DFT results

## ZrNi4Sn [F-43m]
DFT-r2SCAN results
atomic volume: 13.5 Å³ per atom

## MgBe2Se3 [Cmc21]
r2SCAN+rVV10 results
theoretical E_gap: 3.96 eV

## Mg8Hg8Cd16Se31S [Cm]
HSEsol results
theoretical E_gap: 1.53 eV

## LaTi2Ir2 [I4/mmm], (103) surface
DFT-r2SCAN results
work function Φ: 3.33 eV

## Fe2GdGe2 [I4/mmm]
DFT-r2SCAN results
ΔE_f: -0.45 eV/atom

## Sc4HfN5 [I4/mmm], (001) surface
DFT-r2SCAN results
work function Φ: 2.51 eV

## GaV3N [Cmcm], neutral N vacancy defect
DFT-PBEsol results
total magnetic moment difference (cell with one vacancy minus perfect cell): 0.00 Bohr magnetons

## Te2SeO7 [Pmn21], (120)-oriented surface
DFT-r2SCAN results
surface energy σ: 0.30 J/m²

## Hg2CuTe3 [Imm2], (110)-oriented surface
r2SCAN+rVV10 results
surface energy σ: 0.43 J/m²

## Sr3GaGe3 [C2/m]
r2SCAN+rVV10 results
particle elongation (Gibbs–Wulff construction): 1.07
Wulff shape flatness: 1.39
percentage of total facet area from the dominant form in the equilibrium morphology: 37 %
average surface energy of the equilibrium crystal shape: 0.67 J/m²
5 nm particle formation energy: -0.503 eV/atom
sphericity of the equilibrium crystal shape: 0.89

## Ir3RhCs12F28 [Immm]
DFT-r2SCAN results
ΔE_f: -2.53 eV/atom

## CuGeAsSe [Pmn21], (001)-oriented surface
DFT-r2SCAN results
surface energy σ: 0.56 J/m²

## Ca5Nb4O15 [P-3c1]
DFT-r2SCAN results
theoretical density: 4.46 g cm⁻³
energy relative to the most stable decomposition products: 62 meV/atom
cohesive energy per atom: 6.43 eV/atom

## ThCr2Si2-type Co2SrP2 [I4/mmm], (001)-oriented surface
DFT-r2SCAN results
molecular NH3 adsorption energy (DFT, r2SCAN): -0.67 eV

## FeSi-type RuSi, K interstitial
the study of a defect (r2SCAN, against HSE06's band edges) results
defect formation energy at mid-gap under the most favorable growth conditions: 11.40 eV

## Ca16Zr15RuO48 [P-1]
r2SCAN0 results
atomic volume: 12.6 Å³ per atom

## Sr3GeN3 [R-3], (01-12)-oriented surface
DFT-r2SCAN results
surface energy σ: 0.75 J/m²

## CuBiAg2Se4 [I-42m], (001)-oriented surface
r2SCAN+rVV10 results
work function Φ: 5.58 eV

## In2MgN2 [R-3m]
DFT-HSE06 results
theoretical E_gap: 1.05 eV

## BiO2 [C2/c], (110)-oriented surface
r2SCAN+rVV10 results
IP: 5.13 eV

## AgCs3Se2 [R-3c]
DFT-HSE06 results
theoretical smallest direct band-gap energy E_g,dir: 2.78 eV
bandgap calculated with spin–orbit coupling (SOC): 2.69 eV

## AlSb24As7S48 [Cm]
r2SCAN+D4 results
theoretical density: 4.23 g cm⁻³
energy relative to the most stable decomposition products: 21 meV/atom

## La3AuO [Pm-3m], (221) surface
r2SCAN+rVV10 results
surface energy σ: 0.92 J/m²

## Ti3Zr [P63/mmc]
DFT-PBEsol results
net spin moment: 0.00 μB per atom